First-principles data

normal spinel lithium tetrachlorozincate / r2SCAN with spin–orbit coupling / spin-orbit-induced spin splitting in the valence band: 0.00 meV / VB spin-splitting coefficient α: 0.00 eV Å / spin splitting of the conduction band: 0.00 meV / SOC-induced spin-splitting parameter α (conduction band): 0.00 eV Å
Ba2Ag3AuIn4 (P-4m2, tetragonal) / r2SCAN meta-GGA / avg. Bader vol. (Ba): 28.4 Å^3 / avg. Bader vol. (Ag): 26.4 Å^3 / avg. Bader vol. (Au): 28.9 Å^3 / avg. Bader vol. (In): 26.0 Å^3
Y3Co2Pd (P4/mmm, tetragonal) / r2SCAN meta-GGA / ε_1 at 633 nm: 1.9 / optical dielectric constant (imaginary part, 633 nm): 17
LiFePuO6 (P42nm) / r2SCAN meta-GGA / nearest-neighbour Fe–O distance: 1.75 Å / nearest-neighbour Pu–O distance: 1.89 Å / nearest-neighbour Li–O distance: 1.97 Å
Sr2As (Fm-3m, cubic) / r2SCAN+rVV10 / average partial charge on strontium by Bader partitioning: 1.25 e / average partial charge on arsenic by Bader partitioning: -2.50 e
BiAuOS (P21, monoclinic) / r2SCAN meta-GGA / valence-band separation E_v1 − E_v2: 0.55 eV
BaSrInNbO6 (F-43m, cubic) / HSE06 hybrid DFT / computed minimum direct band gap: 5.24 eV / bandgap calculated with spin–orbit coupling (SOC): 5.17 eV
Mn2RuSi (Pmm2) / r2SCAN meta-GGA / formation energy from the elements: -0.35 eV/atom